La/Cl co-substituted anatase TiO₂ with 1 La on the Ti sublattice and 1 Cl on the O sublattice per 8 f.u., minimum-energy arrangement among those tried, cell and ions relaxed to zero stress, Cm, a ≤ b along the undistorted anatase axes, single-domain state, fixed cell, 0 K
functional: PBEsol
remark: the same calculation in r2SCAN+rVV10 missed its lab check; the anatase cell is partly reconstructed; its symmetry isn't settled
mean static permittivity: 27.3
static permittivity along a: 35.3
static permittivity along b: 23.1
static permittivity along c: 23.3

gas-phase reaction HfCp2Cl2 + SiF(OH)(OSiH3)2 → Hf(OSiF(OSiH3)2)Cp2Cl + HCl, second reactant: a molecular model of a silanol beside a fluoride; surface modeled: silica
functional: PW6B95-D3(BJ)//ωB97X-D3(BJ)
remark: not checked against measurements
reaction enthalpy at 298 K: -7.4 kJ/mol

sinoite (Si₂N₂O), Sn_Si, charge -1, spin 1/2, about C1 symmetry, nucleus: N with 2 Si at 1.68 to 1.69 Å and 1 Sn at 2.05 Å, 2.05 Å from the atom with the most spin
functional: DD-PBE0 on HSE06 geometries
remark: this charge is never the stable one
isotropic ¹⁴N hyperfine coupling a: 20.3 MHz
axial ¹⁴N hyperfine coupling b (A∥ = a + 2b): 2.42 MHz
quadrupole coupling eQVzz/h of ¹⁴N: -2.05 MHz
net spin on the atom (in its Voronoi cell): 0.048 electrons

anatase TiO2 with 2 Al for Ti and 1 O vacancy in 8 formula units, lowest arrangement found, (101) film at -2% biaxial strain, space group P1, the ideal anatase cell's axes, single domain at 0 K and fixed strain
functional: LDA
remark: the same calculation in r2SCAN+rVV10 missed its lab check; the anatase cell is partly reconstructed; functionals give different space groups; for one orientation of the dopants
mean static permittivity: 18.7
static permittivity normal to the film: 16.5
static permittivity along a: 15.9
static permittivity along b: 21.1
static permittivity along c: 19.1

fragmentation of gaseous AlFCl₂⁺ to AlCl₂⁺ and a neutral F atom
functional: ωB97M-V//ωB97X-D3(BJ)
remark: not checked against measurements
dissociation energy at 0 K: 2.70 eV

an isolated pair of neutral Tc and Hg atoms, lowest electronic state found, relative to the separate atoms
functional: scalar-relativistic PBE0
remark: not checked against measurements
interaction energy (1.5 Å apart): 34.48 eV
interaction energy (1.6 Å apart): 23.53 eV
interaction energy (1.8 Å apart): 10.47 eV
interaction energy (2 Å apart): 4.400 eV
interaction energy (2.2 Å apart): 1.480 eV
interaction energy (2.4 Å apart): 0.233 eV

gaseous CoH(CO)2, name: dicarbonylhydridocobalt
functional: ωB97X-D3(BJ)
Co-H distance: 1.586 Å
shortest Co-C distance (center to ligand): 1.880 Å
longest Co-C distance (center to ligand): 1.898 Å
C-Co-C angle: 103 degrees
smallest C-Co-H angle: 102 degrees
largest C-Co-H angle: 154 degrees

gaseous Mo(C2H4)(CO)2, name: dicarbonyl(ethylene)molybdenum
functional: ωB97M-V//ωB97X-D3(BJ)
Mo 4d share of the extra electron's orbital in the relaxed anion: 54 %
C 2p share of the extra electron's orbital in the relaxed anion: 26 %
O 2p share of the extra electron's orbital in the relaxed anion: 9 %
share of the extra electron's orbital in the relaxed anion that lies outside the free atoms' occupied shells: 5 %
root-mean-square radius of the extra electron's orbital in the relaxed anion: 1.9 Å